{"compound": "Rb4WRe2O12", "space_group": "P-3", "method": "r2SCAN, of the electrons alone, at long wavelengths", "optical index n": 1.594}
{"compound": "lithium metaborate", "space_group": "P21/c", "method": "r2SCAN, of the electrons alone, at long wavelengths", "optical index n": 1.582, "birefringence δ": 0.125}
{"compound": "NaTlSe2", "space_group": "I41/amd", "method": "r2SCAN, of the electrons alone", "optical index n": 3.126, "birefringence δ": 0.070}
{"compound": "AlVO4", "space_group": "P3121", "method": "r2SCAN, of the electrons alone, at long wavelengths", "optical index n": 1.710, "birefringence δ": 0.019}
{"compound": "FeP4", "space_group": "C2221", "method": "r2SCAN, of the electrons alone", "optical index n": 4.157, "birefringence δ": 0.207}
{"compound": "AgZn2InS4", "space_group": "I-42m", "method": "r2SCAN, of the electrons alone, at long wavelengths", "optical index n": 2.450, "birefringence δ": 0.026}
{"compound": "MgBe2As2", "space_group": "P-3m1", "method": "r2SCAN, of the electrons alone, at long wavelengths", "optical index n": 3.060, "birefringence δ": 0.016}
{"compound": "Lu3GaZr2F20", "space_group": "P1", "method": "r2SCAN, of the electrons alone, at long wavelengths", "optical index n": 1.457, "birefringence δ": 0.031}